Q: What does DD-PBE0 on HSE06 geometries give for C on O's site next to Sr on Zr's site in monoclinic ZrO2 [P21/c] (charge +1, spin 1/2, on the O site with 3 Zr at a mean 2.09 Å, about C1 symmetry, nucleus: O with 1 C at 1.35 Å, 2 Zr at 2.12 to 2.66 Å and 1 Sr at 2.34 Å, 1.35 Å from the atom with the most spin) (remark: this charge is never the stable one)?
A: The isotropic ¹⁷O hyperfine constant A_iso is -12.3 MHz, the ¹⁷O dipolar hyperfine coupling T (A∥ = a_iso + 2T) is -18.2 MHz, the quadrupolar coupling constant χ of oxygen-17 is -7.49 MHz and the atomic spin population (Voronoi partitioning) is 0.108 electrons.

Q: What does DD-PBE0 on HSE06 geometries give for Y on Hf's site next to a vacancy of O in HfO2 [Pca21] (charge 0, spin 1/2, on the O site with 3 Hf at a mean 2.10 Å, about C1 symmetry, nucleus: O with 3 Hf at 2.07 to 2.16 Å and 1 Y at 3.01 Å, 4.76 Å from the atom with the most spin) (remark: the electron may be partly the host's own)?
A: The isotropic ¹⁷O hyperfine constant A_iso is -10.3 MHz, the ¹⁷O dipolar hyperfine coupling T (A∥ = a_iso + 2T) is -3.35 MHz and the atomic spin population (Voronoi partitioning) is 0.042 electrons.

Q: What does HSE06 give for C on Al's site next to Si on Al's site in α-Al2O3 [R-3c] (charge -1, spin 1/2, about C1 symmetry, nucleus: O with 1 Si at 1.63 Å and 2 Al at 1.84 to 1.85 Å, 2.48 Å from the atom with the most spin)?
A: The isotropic ¹⁷O hyperfine constant A_iso is -8.15 MHz, the ¹⁷O dipolar hyperfine coupling T (A∥ = a_iso + 2T) is -3.68 MHz, the quadrupolar coupling constant χ of oxygen-17 is 4.65 MHz, the nuclear quadrupole coupling asymmetry η is 0.31, the atomic spin population (Voronoi partitioning) is 0.019 electrons and the s-orbital spin population in the atom's PAW sphere is 0.001 electrons.